{"compound": "unsupported (001) nanosheet comprising 3 cationic layers of t-HfO2 (P42/nmc)", "system": "indexed with a = 3.6 Å, b = 3.6 Å, c = 5.2 Å, no adsorbates, symmetry imposed", "method": "r2SCAN+rVV10", "remark": "not checked against measurements; keeps its phase only while its symmetry is held; the k-mesh can miss a band edge", "ionisation energy (mean of both faces) [eV]": 7.69, "electron affinity (mean of both faces) [eV]": 3.38, "calculated band gap (counting any surface states) [eV]": 4.30}
{"compound": "nonpolar o-phase (Pbcn) ZrO2 (001) film with 6 layers of metal ions and vacuum on both sides", "system": "orientation given for a 5.0 × 5.6 × 5.2 Å bulk cell, each surface carrying 2 adsorbed H2O per 28 Å²", "method": "HSE06 on r2SCAN+rVV10 geometries", "remark": "this method missed its lab check; the Pbcn crystal isn't quite a minimum; it may have no barrier to the lower form; sensitive to the arrangement of H; only metastable; the k-mesh can miss a band edge", "ionisation energy (from the bulk band edge, mean of both faces) [eV]": 7.65}
{"compound": "unsupported (112) nanosheet comprising 8 cationic layers of t-Hf0.5Zr0.5O2 (P42/nmc)", "system": "indexed using lattice parameters 3.6, 3.6 and 5.2 Å, alternating planes of hafnium and zirconium, uptake of 4 H2O per 37 Å² cell on each face", "method": "r2SCAN+rVV10", "remark": "the same calculation in HSE06 missed its lab check; it may have no barrier to the lower form; sensitive to the arrangement of H; only metastable; the k-mesh can miss a band edge", "ionisation energy (from the bulk band edge, mean of both faces) [eV]": 6.33}